First-principles data

Calculations on Li$_2$CdSnBr$_6$ in R3 with AM05 (remark: doubtful) yield a CBM effective mass of 1.04 m_e.
Calculations on GaAl$_3$As$_2$PSb in Pm ((001) plane strained biaxially by +0.5%) with PET-OMAD-S (machine-learned potential) yield a strain energy per atom of 0.508 meV/atom and a mean in-plane stress σ$_∥$ (positive = tensile) of 0.676 GPa.
With PBEsol, we obtain for D019 MoRh3 in P63/mmc an average DOS within approximately ±0.2 eV of the Fermi level of 0.792 states/eV per atom.
Calculations on Ta$_4$Ni$_5$Ir$_3$ in C2/m with HSEsol yield a theoretical band gap E$_g$ of 0.00 eV.